antiparallel bilayer of HfS2 on ZrS2 midway between AbC AcB and AbC BaC stacking, sites lettered from the bottom, anions in capitals, strained to a common lattice | rev-vdW-DF2 (remark: not checked against measurements) | potential step (top vacuum minus bottom vacuum): 26.7 mV
tin-doped Hf0.5Zr0.5O2, monoclinic P21/c polymorph, 6.25% cation-site doping, stress-free, one quasi-random Hf15Zr15Sn2O64 cell | r2SCAN+rVV10 | average effective coordination number of O: 3.4 | mean bond length of oxygen atoms: 2.133 Å
gas-phase reaction AsH2(OH) → AsH2 + OH | ωB97M-V//PBE0-D3(BJ) in PySCF (remark: not checked against measurements) | bond dissociation energy at 298 K (as an enthalpy): 324.5 kJ/mol
diamond cubic Si (Fd-3m), B on Si's site next to In on Si's site, in its lowest form at each charge | DD-r2SCAN (remark: the spin is unsure) | lowest eigenvalue of the elastic dipole tensor in charge state 0 (positive for lattice expansion): -9.0 eV | middle principal value of the elastic dipole tensor Pij at q = 0 (positive = expands the crystal): 1.2 eV | largest eigenvalue of the defect force-dipole tensor at charge 0 (positive when the defect expands the lattice): 1.2 eV